First-principles data

Calculations on the band of the rock of CH3 bonded to C (mixed with the twist of CH2 bonded to Al and C; wag of CH2 bonded to Al and C; the lower in wavenumber of 2 such; 4 modes per cell) at the reacting site after the step O-H* + AlEt3 → O-AlEt2* + C2H6 on HfO2(-111) (monoclinic, hydroxylated, terminal OH 2.3/nm², bridging OH 2.3/nm²) (slab model with a cell area of 1.3 nm²) with r2SCAN+rVV10 (remark: the product may have lower forms) yield a contrib. of named motion to band of 55 %. With r²SCAN, we obtain for wurtzite-type AlN with calcium substituted on 16.7% and titanium on 16.7% of the cation sites ((0001) film, +1% biaxial strain, Al32Ca8Ti8N48 SQS cell, homogeneous polarization switching via the h-BN-like structure) (remark: the same calculation in r2SCAN+rVV10 missed its lab check; real films switch at far lower fields) an intrinsic E_c from the steepest slope of the path (forward) of 27.6 MV/cm and an ideal coercive field from the steepest point of the switching energy profile, backward of 25.8 MV/cm. With TASK, we obtain for interstitial H near the interface of Al2O3 on cation-terminated In0.5Ga0.5As(001) (0.6 Å into the amorphous Al2O3 from interface 1, the upper cation-terminated (001) face of In0.5Ga0.5As against Al2O3, bonded to 1 O at charge +1, bonded to 1 O at charge -1) (remark: one site in one model; includes a wider rearrangement of the stack; the H stays a proton, with its electrons on the stack's own atoms; not converged with the cell's size; the same calculation in HSE06 missed its lab check) an effective U for charge state 0 of -0.67 eV. Calculations on a Ga atom (bonded to 5 O; 2.42 Å from the defect) at an O vacancy (charge +2; the missing O was bonded to 2 In, 1 Ga and 1 Zn; nearest metals In at 2.1 Å, Ga at 2.4 Å, In at 2.7 Å, Zn at 2.7 Å and In at 3.5 Å) in amorphous In-Ga-Zn oxide (In:Ga:Zn = 2:1:1) with LAK on r2SCAN geometries (remark: such values missed their lab check; a learned potential made the glass) yield a gallium-71 quadrupolar coupling C_Q of -20.6 MHz. Calculations on Sb on Os's site at the I2 stacking fault on (0001) in Os (space group P63/mmc) with r²SCAN (remark: not checked against measurements; the reference site may not be converged) yield a segregation energy at the site closest to the fault plane (negative = bound) of -1.024 eV. Calculations on a Ga atom (bonded to 4 O at 1.82 to 1.86 Å) in amorphous oxide with a metal composition of In:Ga:Zn = 2:3:1 (melt-quench model no. 4, without defects) with r²SCAN (remark: such values missed their lab check; a learned potential made the glass) yield a gallium-71 quadrupolar coupling C_Q of -4.5 MHz and a quadrupole asymmetry parameter η of 0.75. Calculations on the reaction O-H* + La(iPrCp)3 → O-La(iPrCp)2* + iPrCpH (first ligand exchange) on hydroxylated α-cristobalite SiO2(101) (single silanols, 4.9 OH/nm²) (computational cell spanning 1.63 nm^2) with r2SCAN+rVV10 (remark: not checked against measurements) yield an adsorption energy E_ads of the reactant (negative = exothermic) of -1.76 eV, an overall reaction energy ΔE (isolated reactants → isolated products) of -0.37 eV, a ΔE from infinitely separated reactants to infinitely separated products for the best of the sites tested of -1.12 eV, a ΔE (separated reactants → adsorbed products, before desorption) of -1.62 eV and an energy cost of releasing the product molecule from the surface into the gas phase of 1.25 eV. Calculations on H at the As position (H_As) in cubic ordered In0.25Al0.75As (space group P-43m) (alloy with ordered site occupancies) with HSE yield a nearest-neighbor H-Al distance (charge state -2) of 1.56 angstrom and a H displacement from the ideal lattice site, charge state -2 of 1.14 angstrom. With rev-vdW-DF2//r2SCAN+rVV10, we obtain for the etch step (*Si)3SiBr + NH3(g) → (*Si)3Si(NH2) + HBr(g) (NH3 replacing Br) on Br-Si(111) surface with each top Si atom singly terminated (lateral cell size: 1.15 nm²) (remark: not checked against measurements) an adsorption energy E_ads before reaction (negative = exothermic) of -0.15 eV, an overall reaction energy (isolated reactants to isolated products) of 0.40 eV, an energy of the adsorbed products relative to the separated reactants of 0.09 eV and an energy required to desorb the volatile reaction product of 0.31 eV. Calculations on the dissociation of adsorbed SiH4 into adsorbed SiH3 and H on the Nb-covered, Si-terminated NbSi2(10-12) surface (16.9 Nb nm⁻²) (periodic surface cell of 1.53 square nanometres) with harmonic transition-state theory on r2SCAN+rVV10//rev-vdW-DF2 (remark: the same calculation in rev-vdW-DF2 missed its lab check on clean surfaces' barriers; the surface itself rearranges; the layer rearranges into a lower form than its reference; an adsorbed state may be short-lived; it may split as it lands; counts from the reactant's rearranged layer; the layer is metastable) yield a lg(k_fwd/s⁻¹) at 200 °C of 12.8, a lg(k_fwd/s⁻¹) at 300 °C of 12.8 and a lg(k_fwd/s⁻¹) at 400 °C of 12.8. With binary-encounter-Bethe (BEB) theory on G0W0 levels//ωB97X-D3(BJ), we obtain for gaseous AsS (name: arsenic monosulfide) (remark: not checked against measurements) a 8 eV total electron ionisation (EI) cross-section of 0.0167 Å², a 10 eV total electron ionisation (EI) cross-section of 0.352 Å², a 12 eV total electron ionisation (EI) cross-section of 0.979 Å², a 15 eV total electron ionisation (EI) cross-section of 2.55 Å², a 20 eV total electron ionisation (EI) cross-section of 4.60 Å² and a 30 eV total electron ionisation (EI) cross-section of 6.98 Å². Calculations on an H atom (of a hydroxyl; nearest O at 0.974 and 2.35 Å; its O has Ga at 1.85 Å (which has 4 O), Zn at 2.00 Å (4 O)) at interstitial H (charge +1; as a hydroxyl; nearest metals Ga at 2.4 Å, Zn at 2.5 Å, Ga at 3.2 Å, Ga at 3.3 Å and In at 3.4 Å) in amorphous InGaZnO4 (cooled at 270 K/ps) with LAK on r2SCAN geometries (remark: such values missed their lab check, which had only other elements; a learned potential made the glass) yield a ²H QCC (C_Q) of 0.273 MHz and a quadrupole asymmetry parameter η of 0.05. With rev-vdW-DF2, we obtain for the reaction SiH2Cl2* → SiHCl2* + H* on Ni-terminated δ-Ni2Si(100) (axes b < a < c) precovered with 13.4 Si per nm² (1.05 nm² cell) (remark: this method missed its lab check on clean surfaces' barriers; the surface itself rearranges; it binds differently on the clean surface) a transition-state energy relative to that on the clean surface, both referenced to the gas phase of 1.91 eV. Calculations on the reaction MoCl4* → MoCl3* + Cl* on Mo(321) precovered with 10.8 O per nm² (1.11 nm² cell) with optB88-vdW//rev-vdW-DF2 (remark: the same calculation in rev-vdW-DF2 missed its lab check on clean surfaces' barriers; the layer rearranges into a higher form than its reference, and a lower one may exist) yield an E_TS relative to the gas-phase reactant of -3.25 eV and a transition-state energy relative to that on the clean surface, both referenced to the gas phase of 2.58 eV. With optB88-vdW//rev-vdW-DF2, we obtain for the reaction RuCp2* → Ru(cyclo[CCHCHCHCH])(Cp)* + H* on Ru(10-15) precovered with 8.9 NH per nm² (periodic surface cell of 1.69 square nanometres) (remark: the same calculation in rev-vdW-DF2 missed its lab check on clean surfaces' barriers) an activation energy (E_a) relative to the adsorbed reactant state of 0.75 eV. Calculations on the breaking of the Si–N bond by aqueous HF in a Si(OSiH3)2(OH)-NHSiH3 cluster representing silicon oxynitride (associative pathway, 3 additional explicit waters, etchant concentration 1 mol/L) with PBE0-D3(BJ)/SMD//B3LYP-D4 (remark: this method missed its lab check) yield a ΔG of the reactant complex vs. separated reactants (25 °C) of 15.8 kJ mol⁻¹.